Simulation summary

We ran r2SCAN+rVV10 on Br2 Ce1 O1 (#194) and found that its E$_{f}$ is -2.53 eV atom⁻¹.

We ran r2SCAN meta-GGA on Be1 Mn1 Nb1 (#62) and found that its ρ$_{calc}$ is 6.63 g/cm³, its formation energy ΔE$_{cp}$ relative to the most competing phases is -8 meV atom⁻¹, its atomisation energy per atom is 4.63 eV atom⁻¹ and its Fermi-level density of states is 0.42 per eV per atom.